{"compound": "Ni2Al", "space_group": "Fd-3m, No. 227", "method": "hybrid DFT (HSE06)", "theoretical Eg [eV]": 0.00}